Computed values

r2SCAN run on In₂AlN₃ (P3m1), neutral N vacancy (VN) (site 2 of 6), 48-atom simulation cell, with respect to the elemental phases finished: E_form = 3.69 eV
PBEsol run on Y2Pt2SiTe (R3m), neutral Pt-on-Te antisite, 24-atom cell, from the pure elements finished: E_form = 1.90 eV
PET-OMat-S (machine-learned potential) run on La2MnSb4 (P-4m2), neutral Sb vacancy (site 2 of 3), 28-atom cell, from the pure elements finished: E_form = 1.27 eV
r2SCAN run on GeBi2Te4, neutral Te-on-Bi antisite in a sheet, under +1% of biaxial strain in its plane, 28-atom cell, from the pure elements (remark: doubtful: it includes the strain energy of another functional's geometry) finished: E_form = 1.60 eV
PBE run on ordered GaSb₀.₂₅As₀.₇₅ (P-43m), neutral Sb vacancy (VSb), 32-atom simulation cell, with respect to the elemental phases finished: E_form = 2.67 eV
optB86b-vdW run on Al₆PAs₂Sb₃ (Pm), neutral As vacancy (VAs) (site 1 of 2), 48-atom simulation cell, with respect to the elemental phases (remark: doubtful: it includes the strain energy of another functional's geometry) finished: E_form = 3.35 eV
PET-OMAD-S (machine-learned potential) run on PtPd5Si3 (Cm), neutral Si-on-Pd antisite (site 2 of 3), 27-atom cell, from the pure elements finished: E_form = 2.28 eV
vdW-DF-C09 run on TiSiN₂O (Cc), neutral N vacancy (VN) (next to 2 Si and 1 Ti), 30-atom simulation cell, with respect to the elemental phases (remark: doubtful: it includes the strain energy of another functional's geometry) finished: E_form = 4.65 eV
SevenNet-l3i5 (machine-learned potential) run on hexagonal InGaO₃, neutral In-on-Ga antisite defect (InGa), 30-atom simulation cell, with respect to the elemental phases finished: E_form = 1.08 eV
vdW-DF run on Nb₃W₂C₂N₃ (P3m1), neutral O at an interstitial site (Oᵢ), 40-atom simulation cell, with respect to the elemental phases (remark: doubtful: it includes the strain energy of another functional's geometry) finished: E_form = 4.03 eV
SevenNet-0 (machine-learned potential) run on KBa₂Nb₃O₉ (P-3m1), neutral Nb vacancy (VNb) (site 1 of 2), 30-atom simulation cell, with respect to the elemental phases finished: E_form = 4.94 eV
PET-OMat-S (machine-learned potential) run on CoNiSi₄ (P-1), neutral Ni vacancy (VNi), 36-atom simulation cell, with respect to the elemental phases finished: E_form = 2.46 eV
SCAN run on Ba₂LaTaO₆ (C2/m), neutral O vacancy (VO) (4-fold site), 30-atom simulation cell, with respect to the elemental phases (remark: doubtful: it includes the strain energy of another functional's geometry) finished: E_form = 6.91 eV
PBE run on GeSi₂N₄ (Pm), neutral N vacancy (VN) (site 4 of 8), 28-atom simulation cell, with respect to the elemental phases finished: E_form = 4.33 eV
PBEsol run on BaPbZr2O6 (Amm2), neutral O vacancy (site 4 of 4), 30-atom cell, from the pure elements finished: E_form = 4.91 eV
vdW-DF-cx run on lithium orthotitanate (Li₄TiO₄) (Cmcm), neutral O self-interstitial (Oᵢ), 36-atom simulation cell, with respect to the elemental phases (remark: doubtful: it includes the strain energy of another functional's geometry) finished: E_form = 0.73 eV
PBE run on MgScAlO₄ (R3m), neutral Sc self-interstitial (Scᵢ), 28-atom supercell, +0.5% in-plane biaxial strain, (0001)-oriented in the ordered crystal's frame, pure-element reservoirs finished: E_form = 5.28 eV
LDA run on ordered Ga₀.₅Al₀.₅As (P1), neutral Ga vacancy (VGa) (site 2 of 3), 24-atom simulation cell, with respect to the elemental phases (remark: doubtful) finished: E_form = 3.31 eV
PET-OMat-S (machine-learned potential) run on Zn5S3Se2 (Cm), neutral Se-on-S antisite (site 2 of 3), 30-atom cell, from the pure elements finished: E_form = 0.22 eV
PBEsol run on LaRu₂Si₂ (I4/mmm), neutral Si-on-Ru antisite defect (SiRu), 25-atom simulation cell, with respect to the elemental phases finished: E_form = 1.67 eV
optB88-vdW run on Zr₃Si₃N₈ (R3), neutral Cu at an interstitial site (Cuᵢ), 28-atom simulation cell, with respect to the elemental phases (remark: doubtful: it includes the strain energy of another functional's geometry) finished: E_form = 3.55 eV
MACE-MPA-0+D3(BJ) (machine-learned potential) run on hafnium germanate (HfGeO₄) (Cmmm), neutral O self-interstitial (Oᵢ), 24-atom simulation cell, with respect to the elemental phases finished: E_form = 1.42 eV
PBE run on RbAlHf₂S₅O (Cm), neutral S vacancy (VS) (next to 1 Al), 30-atom simulation cell, with respect to the elemental phases finished: E_form = 3.07 eV
PBE run on rhombohedral graphite (C) (R-3m), neutral Li interstitial, under -0.75% of biaxial strain in the (0001) plane, 32-atom cell, from the pure elements (remark: doubtful: it includes the strain energy of another functional's geometry) finished: E_form = 0.28 eV
SevenNet-0 (machine-learned potential) run on Mo₃ReS₈ (Pmm2), neutral S vacancy (VS) (site 2 of 4), 24-atom simulation cell, with respect to the elemental phases (remark: doubtful: it includes the strain energy of another functional's geometry) finished: E_form = 1.77 eV
PET-OMAD-S+D3(BJ) (machine-learned potential) run on GaSb (P3m1), neutral Ga vacancy, 36-atom cell, Sb-rich finished: E_form = 1.68 eV
LDA run on LaYAl₂O₆ (R32), neutral Al vacancy (VAl), 40-atom simulation cell, with respect to the elemental phases (remark: doubtful: it includes the strain energy of another functional's geometry) finished: E_form = 12.80 eV
PBE run on CoNiAl2 (P4/mmm), neutral Al vacancy, 32-atom cell, from the pure elements finished: E_form = 2.79 eV
LDA run on In₂CS (R3m), neutral In vacancy (VIn) (4-fold site), 28-atom simulation cell, with respect to the elemental phases (remark: doubtful: it includes the strain energy of another functional's geometry) finished: E_form = 2.77 eV
SevenNet-l3i5 (machine-learned potential) run on Cu2InScO4 (P-3m1), neutral O vacancy (site 2 of 2), 32-atom cell, from the pure elements finished: E_form = 3.96 eV
vdW-DF-C09 run on ε-indium(II) selenide, neutral Se vacancy (VSe) (site 2 of 2), Se-rich environment, 32 atoms per supercell (remark: doubtful: it includes the strain energy of another functional's geometry) finished: E_form = 2.37 eV
r2SCAN run on ZrNbN₂ (P-6m2), neutral N vacancy (VN), 36-atom simulation cell, with respect to the elemental phases (remark: doubtful: it includes the strain energy of another functional's geometry) finished: E_form = 3.12 eV